Computed values

| Compound | Space group | Case | Theory | Remark | Result |
|---|---|---|---|---|---|
| Au1 Nb7 | P4/mmm, #123 | under an applied pressure of 8 GPa | r2SCAN meta-GGA | - | lowest optical phonon at the zone centre (negative if imaginary) 99.16 cm⁻¹ |
| In6P5Sb | C222 | - | DFT (PBEsol) | - | bulk modulus 62 GPa |
| CaAl2C2 | P-3m1 | - | r2SCAN meta-GGA | - | mean lattice thermal conductivity at 300 K 30.41 W/(m K); lattice thermal conductivity across the c axis at 300 K 35.58 W/(m K); lattice thermal conductivity along the c axis at 300 K 20.08 W/(m K); mean lattice thermal conductivity at 300 K with a single isotope of each element 31.39 W/(m K) |
| LuCo2BGe | I4mm | - | HSE06 hybrid DFT | doubtful: it includes the strain energy of another functional's geometry | formation energy -0.3 eV per atom |